Computed values

4H-ZnS, +1.8% [0001]/[1$\bar{1}$00] shear strain / PBE0 / computed band-gap energy: 3.92 eV [expt.: unstrained ZnS (4H, P63mc): band gap 3.85 eV]
tetragonal Y$_2$InGa$_2$As$_5$ [I4mm, No. 107] / GGA-PBEsol / computed band-gap energy: 0.00 eV
triclinic Ba$_2$SrCaSe$_3$S [P1, No. 1] / HSE / computed band-gap energy: 2.84 eV
monoclinic In$_3$GaAl$_2$N$_6$ [Cm, No. 8] / HSE / computed band-gap energy: 1.94 eV
tetragonal LaCoPdSb$_2$ [P4/nmm, No. 129] / DFT-LDA / computed band-gap energy: 0.00 eV
rhombohedral MgCrH$_6$ [R$\bar{3}$, No. 148] / PBEsol+DMFT / computed band-gap energy: 0.00 eV
hexagonal Co$_2$Ni$_2$GaSb [P$\bar{6}$m2, No. 187], in the Co$_2$Au$_2$GaSb lattice / r²SCAN / computed band-gap energy: 0.00 eV
trigonal MoW$_3$S$_7$Te [P3m1, No. 156] / HISS / computed band-gap energy: 0.74 eV